Calculated properties

r2SCAN predicts that AgHfO5P (space group No. 15) has an Ag RMS displacement per axis at 0 K of 0.055 angstrom, a Hf RMS displacement per axis at 0 K of 0.030 angstrom, a P RMS displacement per axis at 0 K of 0.040 angstrom and an O RMS displacement per axis at 0 K of 0.059 angstrom.
r2SCAN+rVV10 gives InMgAgSe3 (space group No. 8) an Ag RMS displacement per axis at 0 K of 0.058 angstrom, a Mg RMS displacement per axis at 0 K of 0.062 angstrom, an In RMS displacement per axis at 0 K of 0.044 angstrom and a Se RMS displacement per axis at 0 K of 0.048 angstrom.
r2SCAN predicts that CoCaN3 (space group No. 12) has a Ca RMS displacement per axis at 0 K of 0.050 angstrom, a Co RMS displacement per axis at 0 K of 0.045 angstrom and a N RMS displacement per axis at 0 K of 0.065 angstrom.
r2SCAN gives ordered Ge0.5Si0.5S2 (space group No. 82) a Ge RMS displacement per axis at 0 K of 0.042 angstrom, a Si RMS displacement per axis at 0 K of 0.049 angstrom and a S RMS displacement per axis at 0 K of 0.055 angstrom.
r2SCAN gives magnesium iodate (Mg(IO3)2) (space group No. 4) a Mg RMS displacement per axis at 0 K of 0.053 angstrom, an I RMS displacement per axis at 0 K of 0.035 angstrom and an O RMS displacement per axis at 0 K of 0.064 angstrom.
r2SCAN predicts that SnCdCu2Se2S2 (space group No. 5) has a Cu RMS displacement per axis at 0 K of 0.056 angstrom, a Cd RMS displacement per axis at 0 K of 0.046 angstrom, a Sn RMS displacement per axis at 0 K of 0.039 angstrom, a Se RMS displacement per axis at 0 K of 0.044 angstrom and a S RMS displacement per axis at 0 K of 0.052 angstrom.
r2SCAN predicts that In4MnAgS8 (space group No. 160) has an Ag RMS displacement per axis at 0 K of 0.048 angstrom, a Mn RMS displacement per axis at 0 K of 0.048 angstrom, an In RMS displacement per axis at 0 K of 0.042 angstrom and a S RMS displacement per axis at 0 K of 0.053 angstrom.
r2SCAN predicts that M-Ta3LiO8 has a Li RMS displacement per axis at 0 K of 0.099 angstrom.
r2SCAN gives Ag5PS4Cl2 (space group Amm2) an Ag RMS displacement per axis at 0 K of 0.060 angstrom, a P RMS displacement per axis at 0 K of 0.048 angstrom, a S RMS displacement per axis at 0 K of 0.055 angstrom and a Cl RMS displacement per axis at 0 K of 0.066 angstrom.
r2SCAN gives CaBiO3 (space group R3) an O RMS displacement per axis at 0 K of 0.060 angstrom.
r2SCAN gives CdBeSe2 (space group Cm) a Cd RMS displacement per axis at 0 K of 0.045 angstrom, a Be RMS displacement per axis at 0 K of 0.071 angstrom and a Se RMS displacement per axis at 0 K of 0.042 angstrom.
r2SCAN predicts that VSrTlO4 (space group No. 19) has a Tl RMS displacement per axis at 0 K of 0.040 angstrom, a Sr RMS displacement per axis at 0 K of 0.042 angstrom, a V RMS displacement per axis at 0 K of 0.040 angstrom and an O RMS displacement per axis at 0 K of 0.066 angstrom.
r2SCAN+rVV10 gives NiGa2Te4 (space group P1) a Ni RMS displacement per axis at 0 K of 0.049 angstrom, a Ga RMS displacement per axis at 0 K of 0.047 angstrom and a Te RMS displacement per axis at 0 K of 0.041 angstrom.
r2SCAN+rVV10 gives ordered Cd0.2Zn0.8Te0.8S0.2 (space group No. 44) a Cd RMS displacement per axis at 0 K of 0.046 angstrom, a Zn RMS displacement per axis at 0 K of 0.050 angstrom, a Te RMS displacement per axis at 0 K of 0.040 angstrom and a S RMS displacement per axis at 0 K of 0.052 angstrom.
r2SCAN gives BeAg2SiSe4 (space group No. 82) an Ag RMS displacement per axis at 0 K of 0.054 angstrom, a Be RMS displacement per axis at 0 K of 0.072 angstrom, a Si RMS displacement per axis at 0 K of 0.048 angstrom and a Se RMS displacement per axis at 0 K of 0.044 angstrom.
r2SCAN gives β-copper pyrovanadate a Cu RMS displacement per axis at 0 K of 0.043 angstrom, a V RMS displacement per axis at 0 K of 0.040 angstrom and an O RMS displacement per axis at 0 K of 0.065 angstrom.
r2SCAN predicts that Ga4CdAs4Se (space group No. 160) has a Cd RMS displacement per axis at 0 K of 0.046 angstrom, a Ga RMS displacement per axis at 0 K of 0.043 angstrom, an As RMS displacement per axis at 0 K of 0.041 angstrom and a Se RMS displacement per axis at 0 K of 0.044 angstrom.
r2SCAN gives thallium dihydrogen phosphite (TlH2PO3) (space group No. 33) a Tl RMS displacement per axis at 0 K of 0.046 angstrom, a H RMS displacement per axis at 0 K of 0.136 angstrom, a P RMS displacement per axis at 0 K of 0.056 angstrom and an O RMS displacement per axis at 0 K of 0.079 angstrom.
r2SCAN+rVV10 gives SnAg2BaSe3S (space group No. 1) an Ag RMS displacement per axis at 0 K of 0.055 angstrom, a Ba RMS displacement per axis at 0 K of 0.044 angstrom, a Sn RMS displacement per axis at 0 K of 0.040 angstrom, a Se RMS displacement per axis at 0 K of 0.047 angstrom and a S RMS displacement per axis at 0 K of 0.057 angstrom.
r2SCAN predicts that RhCaTeO6 (space group No. 149) has a Ca RMS displacement per axis at 0 K of 0.048 angstrom, a Rh RMS displacement per axis at 0 K of 0.031 angstrom, a Te RMS displacement per axis at 0 K of 0.029 angstrom and an O RMS displacement per axis at 0 K of 0.055 angstrom.
r2SCAN+U gives W2NiMgO8 (space group No. 1) a Mg RMS displacement per axis at 0 K of 0.050 angstrom, a Ni RMS displacement per axis at 0 K of 0.040 angstrom, a W RMS displacement per axis at 0 K of 0.027 angstrom and an O RMS displacement per axis at 0 K of 0.054 angstrom.
r2SCAN predicts that RbAuI4O12 (space group No. 5) has a Rb RMS displacement per axis at 0 K of 0.053 angstrom, an Au RMS displacement per axis at 0 K of 0.033 angstrom, an I RMS displacement per axis at 0 K of 0.038 angstrom and an O RMS displacement per axis at 0 K of 0.067 angstrom.
r2SCAN gives BeGeAsP (space group I212121) a Be RMS displacement per axis at 0 K of 0.066 angstrom, a Ge RMS displacement per axis at 0 K of 0.039 angstrom, an As RMS displacement per axis at 0 K of 0.039 angstrom and a P RMS displacement per axis at 0 K of 0.047 angstrom.
r2SCAN+U predicts that FeCd2GeO4 (space group No. 1) has a Cd RMS displacement per axis at 0 K of 0.044 angstrom, a Fe RMS displacement per axis at 0 K of 0.047 angstrom, a Ge RMS displacement per axis at 0 K of 0.037 angstrom and an O RMS displacement per axis at 0 K of 0.062 angstrom.